Calculated properties

Crystal	Space group	System	Method	Remark	¹⁸¹Ta isotropic hyperfine constant a [MHz]
monoclinic hafnia	No. 14	hafnium-site yttrium paired with hafnium-site tantalum, charge +1, spin 1/2, about C1 symmetry, nucleus: Ta with 7 O at 1.90 to 2.20 Å, part of the defect, 3.71 Å from the atom with the most spin	DD-PBE0 on HSE06 geometries	transition-metal guests' couplings missed their lab check; the PAW potential made test molecules' isotropic parts too large; the isotropic part lacks core polarization	-2.21